First-principles data

1. polar Pca2₁ phase of HfO2 with 3.12 cat.% Sc and H on 1.56% of anion sites, stress-free, one quasi-random Hf31ScO63H cell, single domain, axis 1 the long one and 3 along the polarization as counted from fluorite: HSE06 (remark: not checked against measurements) elastic constant C44 97 GPa, elastic constant C55 91 GPa, elastic constant C66 132 GPa
2. polar orthorhombic (Pca21) ZrO2 with Al on 18.8% of the cation sites and compensating vacancies on 4.69% of the O sites, stress-free, one quasi-random Zr26Al6O61 cell, single domain, axis 1 the long one and 3 along the polarization as counted from fluorite: r²SCAN (remark: not checked against measurements; the polar phase is strongly distorted) elastic constant C44 55 GPa, elastic constant C55 52 GPa, elastic constant C66 79 GPa
3. oxygen-deficient ferroelectric o-phase HfO2 (Pca2_1), uncompensated, O-site vacancy fraction 3.12%, (001) film at 0% biaxial strain, Hf32O62 cell, single domain, axis 1 the long one and 3 along the polarization as counted from fluorite: LDA (remark: not checked against measurements) elastic constant C44 95 GPa, elastic constant C55 102 GPa, elastic constant C66 144 GPa
4. polar orthorhombic (Pca21) ZrO2 with Lu on 6.25% of the cation sites and compensating vacancies on 1.56% of the O sites, (001) film at +2% biaxial strain, one quasi-random Zr30Lu2O63 cell, single domain, axis 1 the long one and 3 along the polarization as counted from fluorite: PBEsol (remark: not checked against measurements) elastic constant C44 72 GPa, elastic constant C55 59 GPa, elastic constant C66 88 GPa
5. Pca2_1 ZrO2 with 12.5 cat.% La filling consecutive cation layers one by one along the a axis and compensating V_O on 3.12% of O sites, stress-free, Zr28La4O62 cell, single domain, axis 1 the long one and 3 along the polarization as counted from fluorite: PBEsol (remark: not checked against measurements; a more distorted form of the stress-free polar phase is lower) elastic constant C44 56 GPa, elastic constant C55 55 GPa, elastic constant C66 66 GPa
6. polar orthorhombic HfO2 containing Si on 6.25% of cation sites and uncompensated V_O on 1.56% of O sites, stress-free, one quasi-random Hf30Si2O63 cell, single domain, axis 1 the long one and 3 along the polarization as counted from fluorite: r2SCAN+rVV10 (remark: not checked against measurements) elastic constant C44 90 GPa, elastic constant C55 65 GPa, elastic constant C66 110 GPa
7. polar orthorhombic (Pca21) Hf0.5Zr0.5O2 with Ta on 6.25% of the cation sites and N on 3.12% of the anion sites, stress-free, one quasi-random Hf15Zr15Ta2O62N2 cell, single domain, axis 1 the long one and 3 along the polarization as counted from fluorite: r²SCAN (remark: not checked against measurements) elastic constant C44 91 GPa, elastic constant C55 87 GPa, elastic constant C66 128 GPa
8. polar orthorhombic (Pca21) ZrO2 with Al on 12.5% of the cation sites, Ge on 6.25% of the cation sites and compensating vacancies on 3.12% of the O sites, stress-free, one quasi-random Zr26Al4Ge2O62 cell, single domain, axis 1 the long one and 3 along the polarization as counted from fluorite: r2SCAN+rVV10 (remark: not checked against measurements; the polar phase is strongly distorted) elastic constant C44 58 GPa, elastic constant C55 18 GPa, elastic constant C66 80 GPa